First-principles data

Compound  Symmetry  Functional  Remark  Result  measured
CaZnO$_2$(212) surface  Pnma, #62  r²SCAN  -  specific surface energy 1.19 J m-2  -
Ba$_5$Y$_8$Mn$_4$O$_{21}$  I4/m, #87  r²SCAN+U  -  average volume per atom 14.6 Å3/atom  -
zeta-Cu$_{10}$Sn$_3$  P6$_3$/m, #176  r²SCAN  -  ΔE$_f$ 0.03 eV/atom  -
GdCuIn  P$\bar{6}$2m, #189  r²SCAN  -  G 44 GPa; Young's modulus E 111 GPa  -
NdFe5Ga7  Imm2  r²SCAN  -  elongation of the equilibrium crystal shape 1.025; flatness of the equilibrium crystal shape 1.03; dominant facet family's share of the equilibrium crystal shape (ECS) area 18 %; area-weighted mean surface energy from the Wulff construction 1.42 J m-2; energy of formation of a 5 nm nanocrystal -0.088 eV/atom; equilibrium morphology sphericity 0.95  -
Sr3Fe2O7  I4/mmm  r²SCAN  -  ΔE$_f$ -2.43 eV/atom  -
Cu$_7$MgSb$_8$F$_{48}$  Fm$\bar{3}$m, #225  r²SCAN  -  ΔE$_f$ -2.27 eV/atom  -
LiGdMo$_2$O$_8$(100) surface  P2/c, #13  r²SCAN  perhaps lowered by a distortion  specific surface energy 0.53 J m-2  -
Ta$_3$Ga  Cmcm, #63  r²SCAN  -  average volume per atom 17.4 Å3/atom  -
PrZnGe  P6$_3$/mmc, #194  r²SCAN  4f moments left out  magnetic moment 0.00 μB per atom  -
ε-Ti$_2$N(211) surface  -  r²SCAN  -  specific surface energy 2.66 J m-2  -
HgCd4S5  R3m  r²SCAN+rVV10  -  average volume per atom 25.1 Å3/atom  -
TaS3  C2/m  r²SCAN  -  G 17 GPa; Young's modulus E 42 GPa  TaS3 (orthorhombic, C2221): Young's modulus 350 GPa (298 K, along chain axis, vibrating reed)
Zr2V2C3  C2/m  r²SCAN  -  elongation of the equilibrium crystal shape 1.09; flatness of the equilibrium crystal shape 1.02; dominant facet family's share of the equilibrium crystal shape (ECS) area 61 %; area-weighted mean surface energy from the Wulff construction 2.18 J m-2; energy of formation of a 5 nm nanocrystal -0.575 eV/atom; equilibrium morphology sphericity 0.85  -
TaNb$_3$(211) surface  Fm$\bar{3}$m, #225  r²SCAN  -  E$_{vac}$ − E$_F$ 3.84 eV  -
Li$_{12}$AuPa$_3$Se$_{16}$  C2, #5  r²SCANh  -  ΔE$_f$ -1.34 eV/atom  -